{"formula": "amorphous In-Zn mixed oxide with a molar In-to-Zn ratio of 1:5", "case": "In atom (neighbours O at 2.06, 2.13, 2.18, 2.18 and 2.19 Å; nearest metal Zn at 2.94 Å; 4.95 Å from the defect) at an O vacancy (charge +1; the missing O was bonded to 1 In and 3 Zn; nearest metals Zn at 1.3 Å, Zn at 1.7 Å, Zn at 2.3 Å, In at 2.6 Å and Zn at 3.3 Å)", "xc": "HSE06 on r2SCAN geometries", "remark": "not checked against measurements; a learned potential made the glass; it may ionize in a larger cell; this method's Ga and In couplings were 30 to 70% too small in two measured radicals; the isotropic part lacks core polarization; this form is never the stable one in HSE06", "isotropic ¹¹⁵In hyperfine coupling [MHz]": 87.0, "principal ¹¹⁵In hyperfine value (smallest in size) [MHz]": 85.0, "principal ¹¹⁵In hyperfine value (middle in size) [MHz]": 85.0, "principal ¹¹⁵In hyperfine value (largest in size) [MHz]": 93.0}
{"formula": "amorphous In-Ga mixed oxide with a molar In-to-Ga ratio of 3:1", "case": "In atom (neighbours O at 2.17, 2.24, 2.24, 2.24 and 2.31 Å; nearest metal Ga at 2.96 Å; 1.95 Å from the defect) with the most spin in its sphere at an O vacancy holding one H (charge 0; as H on metal; the missing O was bonded to 4 In; nearest metals In at 1.9 Å, In at 2.0 Å, In at 2.4 Å, In at 3.8 Å and In at 3.8 Å)", "xc": "HSE06 on r2SCAN geometries", "remark": "not checked against measurements; a learned potential made the glass; it may ionize in a larger cell; this method's Ga and In couplings were 30 to 70% too small in two measured radicals; the isotropic part lacks core polarization; this form is never the stable one in HSE06", "isotropic ¹¹⁵In hyperfine coupling [MHz]": 4467, "principal ¹¹⁵In hyperfine value (smallest in size) [MHz]": 4397, "principal ¹¹⁵In hyperfine value (middle in size) [MHz]": 4399, "principal ¹¹⁵In hyperfine value (largest in size) [MHz]": 4604}
{"formula": "amorphous mixed oxide of indium, gallium and zinc in the atomic proportions 10:1:1", "case": "In atom (neighbours O at 2.10, 2.11, 2.13, 2.15 and 2.22 Å; nearest metal In at 3.18 Å; 2.35 Å from the defect) at an O vacancy (charge +1; the missing O was bonded to 4 In; nearest metals In at 2.2 Å, In at 2.2 Å, In at 2.3 Å, In at 2.3 Å and In at 3.4 Å)", "xc": "HSE06 on r2SCAN geometries", "remark": "not checked against measurements; a learned potential made the glass; it may ionize in a larger cell; this method's Ga and In couplings were 30 to 70% too small in two measured radicals; the isotropic part lacks core polarization; this form is never the stable one in HSE06", "isotropic ¹¹⁵In hyperfine coupling [MHz]": 268, "principal ¹¹⁵In hyperfine value (smallest in size) [MHz]": 257, "principal ¹¹⁵In hyperfine value (middle in size) [MHz]": 257, "principal ¹¹⁵In hyperfine value (largest in size) [MHz]": 288}
{"formula": "amorphous mixed oxide of indium, gallium and zinc in the atomic proportions 2:1:2", "case": "In atom (neighbours O at 2.12, 2.15, 2.17, 2.20 and 2.24 Å; nearest metal Ga at 2.96 Å; 2.19 Å from the defect) at an O vacancy (charge +1; the missing O was bonded to 2 In and 2 Zn; nearest metals Zn at 1.8 Å, Zn at 1.9 Å, In at 2.2 Å, In at 2.6 Å and Ga at 3.3 Å)", "xc": "r²SCAN", "remark": "not checked against measurements; a learned potential made the glass; it may ionize in a larger cell; this method's Ga and In couplings were 30 to 70% too small in two measured radicals; the isotropic part lacks core polarization; this form is never the stable one in HSE06", "isotropic ¹¹⁵In hyperfine coupling [MHz]": 280, "principal ¹¹⁵In hyperfine value (smallest in size) [MHz]": 263, "principal ¹¹⁵In hyperfine value (middle in size) [MHz]": 266, "principal ¹¹⁵In hyperfine value (largest in size) [MHz]": 310}
{"formula": "amorphous In-Zn mixed oxide with a molar In-to-Zn ratio of 1:2", "case": "In atom (neighbours O at 2.11, 2.14, 2.16, 2.20, 2.22 and 2.28 Å; nearest metal Zn at 2.92 Å; 2.82 Å from the defect) at interstitial H (charge 0; as H on metal; nearest metals Zn at 1.7 Å, In at 2.0 Å, Zn at 2.3 Å, In at 2.8 Å and In at 2.9 Å)", "xc": "LAK on r2SCAN geometries", "remark": "a learned potential made the glass; the structure isn't a minimum in HSE06; the isotropic part lacks core polarization; this form is never the stable one in HSE06", "isotropic ¹¹⁵In hyperfine coupling [MHz]": -47.2, "principal ¹¹⁵In hyperfine value (smallest in size) [MHz]": -46.3, "principal ¹¹⁵In hyperfine value (middle in size) [MHz]": -47.2, "principal ¹¹⁵In hyperfine value (largest in size) [MHz]": -48.0}
{"formula": "amorphous In-Ga-Zn oxide (In:Ga:Zn = 4:1:1)", "case": "In atom (neighbours O at 2.09, 2.09, 2.11, 2.14 and 2.17 Å; nearest metal In at 3.14 Å; 2.36 Å from the defect) at an O vacancy (charge +1; the missing O was bonded to 3 In and 2 Zn; nearest metals In at 2.4 Å, Zn at 2.4 Å, In at 2.5 Å, Zn at 2.5 Å and In at 2.6 Å)", "xc": "LAK on r2SCAN geometries", "remark": "not checked against measurements; a learned potential made the glass; it may ionize in a larger cell; the isotropic part lacks core polarization; this form is never the stable one in HSE06", "isotropic ¹¹⁵In hyperfine coupling [MHz]": 59.8, "principal ¹¹⁵In hyperfine value (smallest in size) [MHz]": 56.4, "principal ¹¹⁵In hyperfine value (middle in size) [MHz]": 56.7, "principal ¹¹⁵In hyperfine value (largest in size) [MHz]": 66.2}
{"formula": "a-InGaZnO4 model prepared by cooling at 3 K/ps", "case": "In atom (neighbours O at 2.10, 2.11, 2.17, 2.17 and 2.35 Å; H at 2.17 Å; nearest metal Zn at 3.08 Å; 2.17 Å from the defect) at an O vacancy holding one H (charge 0; as H on metal; the missing O was bonded to 2 In, 1 Ga and 1 Zn; nearest metals Zn at 1.9 Å, Ga at 1.9 Å, In at 2.0 Å, In at 2.4 Å and Zn at 3.2 Å)", "xc": "LAK on r2SCAN geometries", "remark": "not checked against measurements; a learned potential made the glass; it may ionize in a larger cell; the isotropic part lacks core polarization; this form is never the stable one in HSE06", "isotropic ¹¹⁵In hyperfine coupling [MHz]": 77.0, "principal ¹¹⁵In hyperfine value (smallest in size) [MHz]": 68.0, "principal ¹¹⁵In hyperfine value (middle in size) [MHz]": 70.0, "principal ¹¹⁵In hyperfine value (largest in size) [MHz]": 93.0}
{"formula": "amorphous In-Zn mixed oxide with a molar In-to-Zn ratio of 2:1", "case": "In atom (neighbours O at 2.08, 2.09, 2.14, 2.18 and 2.19 Å; nearest metal Zn at 3.07 Å; 4.25 Å from the defect) at interstitial H (charge 0; as H on metal; nearest metals Zn at 1.7 Å, In at 2.3 Å, Zn at 2.4 Å, Zn at 2.6 Å and In at 3.2 Å)", "xc": "r²SCAN", "remark": "a learned potential made the glass; the structure isn't a minimum in HSE06; this method's Ga and In couplings were 30 to 70% too small in two measured radicals; the isotropic part lacks core polarization; this form is never the stable one in HSE06", "isotropic ¹¹⁵In hyperfine coupling [MHz]": -61.4, "principal ¹¹⁵In hyperfine value (smallest in size) [MHz]": -59.7, "principal ¹¹⁵In hyperfine value (middle in size) [MHz]": -61.6, "principal ¹¹⁵In hyperfine value (largest in size) [MHz]": -62.8}
{"formula": "amorphous In-Ga-Zn oxide (In:Ga:Zn = 3:1:1)", "case": "In atom (neighbours O at 2.06, 2.09, 2.29 and 2.30 Å; H at 1.79 Å; nearest metal Zn at 3.14 Å; 1.79 Å from the defect) at an O vacancy holding one H (charge 0; as H on metal; the missing O was bonded to 4 In; nearest metals In at 2.1 Å, In at 2.1 Å, In at 2.6 Å, In at 2.6 Å and In at 2.9 Å)", "xc": "r²SCAN", "remark": "not checked against measurements; a learned potential made the glass; it may ionize in a larger cell; this method's Ga and In couplings were 30 to 70% too small in two measured radicals; the isotropic part lacks core polarization; this form is never the stable one in HSE06", "isotropic ¹¹⁵In hyperfine coupling [MHz]": 454, "principal ¹¹⁵In hyperfine value (smallest in size) [MHz]": 438, "principal ¹¹⁵In hyperfine value (middle in size) [MHz]": 439, "principal ¹¹⁵In hyperfine value (largest in size) [MHz]": 486}
{"formula": "amorphous In-Ga oxide (In:Ga = 1:5)", "case": "In atom (neighbours O at 2.06, 2.08, 2.09, 2.12 and 2.17 Å; nearest metal Ga at 3.13 Å; 4.52 Å from the defect) at an O vacancy (charge +1; the missing O was bonded to 3 Ga; nearest metals Ga at 1.7 Å, Ga at 2.7 Å, Ga at 2.7 Å, Ga at 3.2 Å and Ga at 3.3 Å)", "xc": "LAK on r2SCAN geometries", "remark": "not checked against measurements; a learned potential made the glass; the isotropic part lacks core polarization; this form is never the stable one in HSE06", "isotropic ¹¹⁵In hyperfine coupling [MHz]": 206, "principal ¹¹⁵In hyperfine value (smallest in size) [MHz]": 200, "principal ¹¹⁵In hyperfine value (middle in size) [MHz]": 201, "principal ¹¹⁵In hyperfine value (largest in size) [MHz]": 216}
{"formula": "amorphous mixed oxide of indium, gallium and zinc in the atomic proportions 1:4:1", "case": "In atom (neighbours O at 2.01, 2.11, 2.22, 2.34 and 2.37 Å; nearest metal Ga at 2.94 Å; 2.32 Å from the defect) at an O vacancy (charge +1; the missing O was bonded to 3 In and 1 Ga; nearest metals Ga at 1.9 Å, In at 2.3 Å, In at 2.6 Å, In at 2.6 Å and Ga at 3.2 Å)", "xc": "HSE06 on r2SCAN geometries", "remark": "not checked against measurements; a learned potential made the glass; this method's Ga and In couplings were 30 to 70% too small in two measured radicals; the isotropic part lacks core polarization; this form is never the stable one in HSE06", "isotropic ¹¹⁵In hyperfine coupling [MHz]": 789, "principal ¹¹⁵In hyperfine value (smallest in size) [MHz]": 767, "principal ¹¹⁵In hyperfine value (middle in size) [MHz]": 770, "principal ¹¹⁵In hyperfine value (largest in size) [MHz]": 831}
{"formula": "amorphous mixed oxide of indium, gallium and zinc in the atomic proportions 3:1:2", "case": "In atom (neighbours O at 2.15, 2.17, 2.17, 2.21, 2.24 and 2.31 Å; nearest metal Zn at 3.14 Å; 4.86 Å from the defect) at an O vacancy (charge +1; the missing O was bonded to 2 In and 1 Ga; nearest metals Ga at 1.7 Å, In at 2.2 Å, In at 2.4 Å, Ga at 3.2 Å and Zn at 3.4 Å)", "xc": "r²SCAN", "remark": "not checked against measurements; a learned potential made the glass; it may ionize in a larger cell; this method's Ga and In couplings were 30 to 70% too small in two measured radicals; the isotropic part lacks core polarization; this form is never the stable one in HSE06", "isotropic ¹¹⁵In hyperfine coupling [MHz]": 65.6, "principal ¹¹⁵In hyperfine value (smallest in size) [MHz]": 64.0, "principal ¹¹⁵In hyperfine value (middle in size) [MHz]": 64.3, "principal ¹¹⁵In hyperfine value (largest in size) [MHz]": 68.6}
{"formula": "amorphous In-Ga-Zn oxide (In:Ga:Zn = 1:1:4)", "case": "In atom (neighbours O at 2.11, 2.18, 2.21, 2.21, 2.22 and 2.53 Å; nearest metal Zn at 2.91 Å; 3.64 Å from the defect) at an O vacancy holding one H (charge 0; as H on metal; the missing O was bonded to 2 In and 2 Zn; nearest metals In at 1.9 Å, In at 2.2 Å, Zn at 2.3 Å, Zn at 2.5 Å and In at 3.5 Å)", "xc": "HSE06 on r2SCAN geometries", "remark": "not checked against measurements; a learned potential made the glass; it may ionize in a larger cell; this method's Ga and In couplings were 30 to 70% too small in two measured radicals; the isotropic part lacks core polarization; this form is never the stable one in HSE06", "isotropic ¹¹⁵In hyperfine coupling [MHz]": 39.2, "principal ¹¹⁵In hyperfine value (smallest in size) [MHz]": 37.9, "principal ¹¹⁵In hyperfine value (middle in size) [MHz]": 38.2, "principal ¹¹⁵In hyperfine value (largest in size) [MHz]": 41.5}
{"formula": "amorphous mixed oxide of indium, gallium and zinc in the atomic proportions 1:1:2", "case": "In atom (neighbours O at 2.13, 2.13, 2.20, 2.21, 2.21 and 2.38 Å; nearest metal Zn at 2.94 Å; 4.74 Å from the defect) at an O vacancy (charge +1; the missing O was bonded to 1 Ga and 2 Zn; nearest metals Ga at 1.8 Å, Zn at 2.0 Å, Zn at 2.4 Å, Zn at 3.5 Å and Zn at 3.7 Å)", "xc": "r²SCAN", "remark": "not checked against measurements; a learned potential made the glass; this method's Ga and In couplings were 30 to 70% too small in two measured radicals; the isotropic part lacks core polarization; this form is never the stable one in HSE06", "isotropic ¹¹⁵In hyperfine coupling [MHz]": 87.9, "principal ¹¹⁵In hyperfine value (smallest in size) [MHz]": 83.8, "principal ¹¹⁵In hyperfine value (middle in size) [MHz]": 84.3, "principal ¹¹⁵In hyperfine value (largest in size) [MHz]": 95.5}
{"formula": "amorphous mixed oxide of indium, gallium and zinc in the atomic proportions 2:1:3", "case": "In atom (neighbours O at 2.09, 2.13, 2.20, 2.23, 2.25 and 2.38 Å; nearest metal Zn at 2.89 Å; 3.42 Å from the defect) at an O vacancy (charge +1; the missing O was bonded to 2 In and 2 Zn; nearest metals Zn at 2.0 Å, In at 2.1 Å, In at 2.4 Å, Zn at 2.8 Å and In at 3.4 Å)", "xc": "HSE06 on r2SCAN geometries", "remark": "not checked against measurements; a learned potential made the glass; it may ionize in a larger cell; this method's Ga and In couplings were 30 to 70% too small in two measured radicals; the isotropic part lacks core polarization; this form is never the stable one in HSE06", "isotropic ¹¹⁵In hyperfine coupling [MHz]": 116, "principal ¹¹⁵In hyperfine value (smallest in size) [MHz]": 113, "principal ¹¹⁵In hyperfine value (middle in size) [MHz]": 114, "principal ¹¹⁵In hyperfine value (largest in size) [MHz]": 120}
{"formula": "amorphous mixed oxide of indium, gallium and zinc in the atomic proportions 2:1:1", "case": "In atom (neighbours O at 2.14, 2.18, 2.19, 2.20, 2.27 and 2.29 Å; nearest metal Ga at 3.02 Å; 3.91 Å from the defect) at an O vacancy (charge +1; the missing O was bonded to 2 In and 1 Ga; nearest metals In at 1.9 Å, Ga at 2.2 Å, In at 2.2 Å, Zn at 3.8 Å and In at 3.9 Å)", "xc": "LAK on r2SCAN geometries", "remark": "not checked against measurements; a learned potential made the glass; the isotropic part lacks core polarization; this form is never the stable one in HSE06", "isotropic ¹¹⁵In hyperfine coupling [MHz]": -23.4, "principal ¹¹⁵In hyperfine value (smallest in size) [MHz]": -23.2, "principal ¹¹⁵In hyperfine value (middle in size) [MHz]": -23.4, "principal ¹¹⁵In hyperfine value (largest in size) [MHz]": -23.7}